r2SCAN meta-GGA predicts that V5TaC6 (space group C2/m) has an electrons per atom (filled shells, Ta 5d) of 3.8, an electrons per atom (filled shells, V 3d) of 3.7, a band centre from the Fermi level (filled shells, V 3d) of -3.67 eV, an electrons per atom (filled shells, C 2p) of 3.3 and a band centre from the Fermi level (filled shells, C 2p) of -4.55 eV.
r2SCAN meta-GGA predicts that Ca2NiPtP2 (space group Pmc21) has a shear modulus of 53.1 GPa, a Young's modulus of 135 GPa, a Poisson ratio of 0.27, a density of 5.87 g/cm³, a hydrostatic bulk modulus of 96.0 GPa and a universal anisotropy index of 0.96.